Computed values

Q: What does r2SCAN give for silver manganese sulfide (AgMnS2) (P63/mmc, #194)?
A: The density is 4.69 g/cm³.

Q: What does r2SCAN give for intermetallic Sr2MgAu4In3 (P-4m2, #115)?
A: The density is 8.89 g/cm³.

Task: estimate the r2SCAN result for intermetallic Ba2Pt4Ga3Al (P-4m2, #115) (remark: elastically unstable).
Answer: density 10.2 g/cm³

Q: What does r2SCAN+U+rVV10 give for potassium nonachloroditungstate(III) (P63/m, #176)?
A: The density is 3.80 g/cm³.

Task: estimate the r2SCAN result for In6Sn8S19 (P1).
Answer: density 4.89 g/cm³

Task: estimate the r2SCAN+U result for lithium titanium oxide (LiTi2O4) (P2/m, #10).
Answer: density 3.69 g/cm³

Q: What does r2SCAN give for intermetallic Sr4PdAg (C2/c, #15) (remark: elastically unstable)?
A: The density is 4.22 g/cm³.

Q: What does r2SCAN give for Mg4Pd3Pt (R-3m) (remark: elastically unstable)?
A: The density is 8.13 g/cm³.

Task: estimate the r2SCAN result for manganese iron boride (MnFe6B2) (Immm, #71).
Answer: density 7.32 g/cm³

Task: estimate the r2SCAN+U result for cobalt iron fluoride (CoFe2F8) (I-42m, #121).
Answer: density 4.40 g/cm³

Task: estimate the r2SCAN+U result for CaNbO6SrTi (F-43m, #216).
Answer: density 4.90 g/cm³

Task: estimate the r2SCAN result for lanthanum gold gallium germanide (La2Au3Ga4Ge) (P-4m2, #115).
Answer: density 9.75 g/cm³

Q: What does r2SCAN give for bismuth platinum indium oxide (BiPtInO6) (P42nm, #102)?
A: The density is 9.06 g/cm³.

Q: What does r2SCAN+rVV10 give for intermetallic In5SnBi4 (P4/mmm, #123)?
A: The density is 8.85 g/cm³.

Task: estimate the r2SCAN result for intermetallic HfZn8 (I4/mmm, #139) (remark: elastically unstable).
Answer: density 8.65 g/cm³

Q: What does r2SCAN give for V12AuAl3 (Pmmm)?
A: The density is 6.57 g/cm³.